Calculated properties

SevenNet-0 (machine-learned potential) gives a (101̄0) slab of Sn₃PtRh₂La₃ (space group P6̄2m, #189) (6.5 Å film) a specific surface energy of 0.87 J/m^2. PET-MAD-S 1.6 (machine-learned potential) predicts that a (110) slab of ScY₂Mg (space group P4/mmm, #123) (7.4 Å film) has a specific surface energy of 1.05 J/m^2. GGA-PBEsol gives the (100) surface of YNiGe3 (space group Cmmm) (4.0 Å film) a specific surface energy of 1.31 J/m^2. LDA gives a (100) slab of Ni₂CoTa (space group I4̄m2, #119) (9.1 Å film) (remark: doubtful: it includes the strain energy of another functional's geometry) a specific surface energy of 3.22 J/m^2. HSEsol predicts that a (101̄1) slab of Ru₆MoW (space group P3̄m1, #164) (8.3 Å film) (remark: doubtful: it includes the strain energy of another functional's geometry) has a specific surface energy of 3.39 J/m^2. r2SCAN+SOC gives a (101) slab of Zn₂Rh₃Mo (space group P4/mmm, #123) (5.4 Å film) a specific surface energy of 2.19 J/m^2. LDA gives the (010) surface of In4GaAs4Sb (space group Cm) (6.5 Å film) (remark: doubtful: it includes the strain energy of another functional's geometry) a specific surface energy of 0.67 J/m^2. MS-B86bl predicts that the (100) surface of SrRh2SiAs (space group I4mm) (4.1 Å film) (remark: doubtful: it includes the strain energy of another functional's geometry) has a specific surface energy of 1.25 J/m^2. r2SCAN+SOC predicts that a (101̄0) slab of SrBa (space group P3̄m1, #164) (14.7 Å film) has a specific surface energy of 0.35 J/m^2. r²SCAN predicts that the (11-20) surface of Zr4C2TeSe (space group P-6m2) (8.7 Å film) has a specific surface energy of 1.82 J/m^2. HSE06 gives the (100) surface of CdO (space group I4/m) (9.0 Å film) a specific surface energy of 0.48 J/m^2. Experimentally, CdO (Fm-3m) has a mean surface energy of 0.5 J/m² (rough surface enthalpy from heat of dissolution of powder, heat of solution calorimetry). HSE12s gives a (110) slab of B2 TcV (6.3 Å film) (remark: doubtful: it includes the strain energy of another functional's geometry) a specific surface energy of 3.61 J/m^2. r²SCAN gives the (100) surface of SrCuSF (space group P4/nmm) (17.5 Å film) a specific surface energy of 0.70 J/m^2. vdW-DF-cx gives a (100) slab of MnAl (manganese aluminum) (space group Pmma, #51) (21.3 Å film) (remark: doubtful: it includes the strain energy of another functional's geometry) a specific surface energy of 2.12 J/m^2. WC predicts that a (100) slab of RhCs₄O₄ (space group I4/m, #87) (4.3 Å film) (remark: not the ground state; doubtful: it includes the strain energy of another functional's geometry) has a specific surface energy of 0.40 J/m^2. EAM (force field) gives the (001) surface of FeCo2 (space group C2/m) (4.0 Å film) a specific surface energy of 1.88 J/m^2. r²SCAN gives a (0001) slab of In₂Se (indium(I) selenide) (space group P6₃/mmc, #194) (16.9 Å film) a specific surface energy of 0.20 J/m^2. r2SCAN+SOC gives the (001) surface of BaSi2 (space group P4332) (5.0 Å film) (remark: doubtful: it includes the strain energy of another functional's geometry) a specific surface energy of 0.74 J/m^2. r2SCAN+D3(BJ) gives the (010) surface of YPdGa2 (space group Cmcm) (5.0 Å film) a specific surface energy of 1.48 J/m^2. r²SCAN gives a (100) slab of Ga₂AsSb (space group Pmn2₁, #31) (8.3 Å film) a specific surface energy of 0.58 J/m^2. GGA-PBEsol predicts that the (11-20) surface of KZnP (space group P-6m2) (6.0 Å film) has a specific surface energy of 0.62 J/m^2. HSE06 gives a (111) slab of Cr (chromium) (space group Pm3̄n, #223) (5.5 Å film) (remark: doubtful: it includes the strain energy of another functional's geometry) a specific surface energy of 3.70 J/m^2. When Cr (bcc, Im-3m) is measured, the mean surface energy is 2.2 J/m². r2SCAN+D3(BJ) predicts that a (111) slab of Cu₂P (space group Fm3̄m, #225) (12.5 Å film) has a specific surface energy of 1.18 J/m^2. PET-MAD-S 1.6 (machine-learned potential) predicts that the (001) surface of BaIrP (space group Cmce) (15.4 Å film) has a specific surface energy of 1.34 J/m^2.